## PtTiSi₂ [Pmmm, No. 47], uniaxial strain ∥ [010]: -2%
LAK results
density of states within about 0.2 eV of the Fermi energy: 0.525 states/eV per atom
average Fermi velocity: 5.136 10⁵ m/s
ΔE vs. the undeformed cell: 0.754 meV atom⁻¹
uniaxial tensile stress (negative in compression): -0.953 GPa

## TaPCl [Cm, No. 8], +1% isotropic strain within the (001) plane
vdW-DF-C09 results
density of states within about 0.2 eV of the Fermi energy: 0.354 states/eV per atom
ΔE vs. the undeformed cell: 1.699 meV atom⁻¹
⟨σ∥⟩ (tension positive): 1.562 GPa

## VP₄ [C2/c, No. 15]
SCAN results
density of states within about 0.2 eV of the Fermi energy: 0.455 states/eV per atom

## SbSO [I4/mmm], at 4 GPa
r2SCAN meta-GGA results
density of states within about 0.2 eV of the Fermi energy: 0.073 states/eV per atom

## V2Cr3 [I4/mmm], -1% biaxial strain in the (001) plane
r2SCAN-L results
density of states within about 0.2 eV of the Fermi energy: 0.671 states/eV per atom
ΔE vs. the undeformed cell: 3.915 meV atom⁻¹
⟨σ∥⟩ (tension positive): -5.040 GPa

## MoTiTa₂Si₄ [Pmm2, No. 25], uniaxial strain ∥ [010]: -1%
DFT (PBEsol) results
density of states within about 0.2 eV of the Fermi energy: 0.423 states/eV per atom
ΔE vs. the undeformed cell: 0.867 meV atom⁻¹
uniaxial tensile stress (negative in compression): -1.978 GPa

## Zn₄NiY [F4̄3m, No. 216]
DFT (PBEsol) results
density of states within about 0.2 eV of the Fermi energy: 0.658 states/eV per atom

## Pd₃Fe [I4/mmm, No. 139]
PBEsol+SOC results
density of states within about 0.2 eV of the Fermi energy: 0.748 states/eV per atom
largest local spin magnetic moment μ_spin: 3.192 Bohr magnetons
largest absolute orbital contribution to an atom's magnetic moment: 0.078 Bohr magnetons
measured: Pd3Fe (Cu3Au type, Pm-3m): ordered moment 2.86 μB (for Fe)

## ordered TiGe₀.₄Si₀.₆ [P2/m, No. 10], pressurized to 4.5 GPa
revTPSS results
remark: doubtful
density of states within about 0.2 eV of the Fermi energy: 0.516 states/eV per atom

## NbGe₂ [I4/mmm, No. 139]
r2SCAN meta-GGA results
density of states within about 0.2 eV of the Fermi energy: 0.293 states/eV per atom
average Fermi velocity: 7.377 10⁵ m/s

## SnCu₆ [R3̄m, No. 166], +2.25% isotropic strain within the (101̄0) plane
r2SCAN+D3(BJ) results
density of states within about 0.2 eV of the Fermi energy: 0.284 states/eV per atom

## Hf₃Te₂ [I4/mmm, No. 139], uniaxial strain ∥ [100]: +2.25%
optB88-vdW results
density of states within about 0.2 eV of the Fermi energy: 0.463 states/eV per atom

## Y3Rh2Pt [P4/mmm]
r2SCAN meta-GGA results
remark: doubtful
density of states within about 0.2 eV of the Fermi energy: 0.403 states/eV per atom

## L21-AlNi₂Ti, +0.8% isotropic strain within the (001) plane
r2SCAN meta-GGA results
density of states within about 0.2 eV of the Fermi energy: 0.816 states/eV per atom
average Fermi velocity: 3.135 10⁵ m/s
ΔE vs. the undeformed cell: 1.037 meV atom⁻¹
⟨σ∥⟩ (tension positive): 1.720 GPa

## ZnSnPbSe₃ [I4mm, No. 107], pressurized to 4 GPa
r2SCAN+rVV10 results
remark: doubtful: the average over energy may be far from the value at the Fermi level itself, and can even change the other way
density of states within about 0.2 eV of the Fermi energy: 0.103 states/eV per atom

## CuGd₂O₄ [I4/mmm, No. 139], pressurized to 8 GPa
DFT (PBEsol) results
density of states within about 0.2 eV of the Fermi energy: 0.127 states/eV per atom
spin polarization P close to the Fermi level: 25.62 %
largest local spin magnetic moment μ_spin: 6.767 Bohr magnetons